Within HISS, an As monovacancy near the interface of Al₂O₃-capped, In-terminated InAs(001) (2.0 Å into the InAs from interface 1, the upper cation-terminated (001) face of InAs against Al2O3, at a site bonded to 4 In, Fermi level at the VBM of InAs, against grey As) (remark: one site in one model; includes a wider rearrangement of the stack; the defect moves or rebonds away from this site; not checked against measurements) is found to have a formation energy (q = -1) of 3.72 eV. Within optB88-vdW//rev-vdW-DF2, ZrCpCl adsorbed on Al-terminated D023-ZrAl3(110) (remark: the same calculation in rev-vdW-DF2 missed its lab check) is found to have an energy of formation from Zr(s), CH₄(g), HCl(g) and H₂(g) of 1.61 eV. Within HISS, interstitial hydrogen near the interface between HfO₂ and Si(001) (0.1 Å into the amorphous HfO2 from interface 2, the lower (001) face of Si against HfO2, bonded to 1 O at charge +1, bonded to 1 H at charge -1, Fermi level at the VBM of Si, against H2 molecules) (remark: one site in one model; its depth differs with its charge; not checked against measurements) is found to have a formation energy (q = +1) of -0.93 eV. Ga on As's site near the interface of Al2O3 on As-terminated GaAs(001) (9.4 Å into the GaAs from interface 2, the lower As-terminated (001) face of GaAs against Al2O3, at a site bonded to 4 Ga, Fermi level at the VBM of GaAs, against α-Ga and grey As) was studied in HSE06 (remark: one site in one model; a hybrid's energy for a metal is a doubtful reference; not checked against measurements), where its formation energy (q = -2) equals 3.67 eV. Within DD-PBE0, substitutional F on the O site in amorphous In-Zn-O (In:Zn = 1:2) (at an O site originally bonded to Zn at 1.95 Å, In at 2.15 Å, In at 2.23 Å, Zn at 2.46 Å, In at 2.48 Å, Fermi level at the conduction band minimum, against ½F2 and ½O2) (remark: a learned potential made the glass; not checked against measurements; one site in one model) is found to have a defect formation energy, q = +1 of -1.57 eV. Within RPBE//rev-vdW-DF2, Ir(PF₃)₄ on O-precovered Ir(111) (5.0 O/nm²) (1.61 nm² cell) (remark: the same calculation in rev-vdW-DF2 missed its lab check on clean surfaces; a pose with a barely broken bond is lower; an adsorbed state may be short-lived) is found to have an energy of formation from Ir(s), HF(g), PH₃(g) and H₂(g) of -2.97 eV and a ΔΔE_ads vs. clean surface (positive = weaker binding) of 1.35 eV. Within HISS, V_O near the orthorhombic HfO₂(100)/amorphous SiO₂ interface (0.3 Å into the orthorhombic HfO2 from interface 2, at a site bonded to 2 Hf + 1 Si, Fermi level at the VBM of orthorhombic HfO2, against O2 molecules) (remark: one site in one model; not checked against measurements) is found to have a formation energy (q = 0) of 6.03 eV, a formation energy (q = -1) of 11.95 eV and a formation energy (q = -2) of 18.28 eV. A neutral Rh vacancy in RhAl (Pm-3m) was studied in RPBE on r2SCAN geometries (remark: not checked against measurements), where its E_form vs. elemental bulk Rh equals 1.82 eV. Within optB88-vdW//rev-vdW-DF2, NH₂ adsorbate on Ru(0001) with a preadsorbed Me-amd density of 3.1 nm⁻² (1.59 nm² cell, Me-amd: N,N'-dimethylacetamidinate) (remark: the same calculation in rev-vdW-DF2 missed its lab check on clean surfaces) is found to have a ΔEf [NH₃(g)/H₂(g) reference] of -0.47 eV. a chemisorbed O atom on acac-modified Mo(110) (ligand density 2.3 nm⁻²) (1.75 nm² cell, acac: acetylacetonate) was studied in r2SCAN+rVV10//rev-vdW-DF2 (remark: the same calculation in rev-vdW-DF2 missed its lab check on clean surfaces; the layer has a lower arrangement that the search missed), where its ΔEf [H₂O(g)/H₂(g) reference] equals -2.03 eV. a vacant O site near the interface of the ZrO₂/SiO₂ stack on the (001) face of Si (0.1 Å into the amorphous ZrO2 from interface 3, the second interface of SiO2 with ZrO2, at a site bonded to 1 Si + 2 Zr, Fermi level at the VBM of Si, against O2 molecules) was studied in r2SCAN (remark: one site in one model; not checked against measurements), where its formation energy (q = +1) equals 6.50 eV and its formation energy (q = 0) equals 5.56 eV. Within r2SCAN, O_i defect in amorphous In-Ga-Zn oxide, cation ratio In:Ga:Zn = 1:1:4 (at a site where it rests at charge 0 as a peroxide ion, with O bonded to Zn at 2.00 Å, In at 2.20 Å, and O bonded to Zn at 1.97 Å, Zn at 1.99 Å, Fermi level at the conduction band minimum, against ½O2) (remark: a learned potential made the glass; not checked against measurements, and a related check on crystals missed; one site in one model; includes a lasting rearrangement of the glass) is found to have a defect formation energy, q = -2 of -1.07 eV. a V_O filled by one H in amorphous In-Ge-O, In:Ge = 5:1 (mean over 3 sites with 2 In + 1 Ge around the site, Fermi level at the conduction band minimum, against ½O2 and ½H2) was studied in HSE06 (remark: a learned potential made the glass; not checked against measurements; some of its traps are shallow in r2SCAN, and may ionise in a larger cell), where its defect formation energy, q = -1 equals 4.01 eV. Within HSE06+D3(BJ), interstitial hydrogen near the interface between amorphous Al₂O₃ and monolayer MoS₂ (6.5 Å into the amorphous Al2O3 from interface 1, bonded to 1 O at charge +1, bonded to 2 Al at charge -1, Fermi level at the VBM of monolayer MoS2, against H2 molecules) (remark: one site in one model; not checked against measurements) is found to have a formation energy (q = +1) of -1.96 eV. H_i near the a-Al₂O₃/a-Si₃N₄ interface (2.3 Å into the amorphous Si3N4 from interface 2, bonded to 1 N at charge +1, bonded to 1 Si at charge -1, Fermi level at the VBM of amorphous Si3N4, against H2 molecules) was studied in HSE06 (remark: one site in one model; not checked against measurements), where its formation energy (q = +1) equals -2.17 eV and its formation energy (q = -1) equals 2.60 eV. Within RPBE//rev-vdW-DF2, SiH₂Cl adsorbed on Cl-precovered (9.0 nm⁻²) Si-terminated CoSi₂(111) (1.12 nm² cell) (remark: the same calculation in rev-vdW-DF2 missed its lab check on clean surfaces; may include a further rebuilding of the surface) is found to have a reaction energy to form it from the gases SiH₄, HCl and H₂ of 1.37 eV and a ΔΔE_ads vs. clean surface (positive = weaker binding) of 2.46 eV.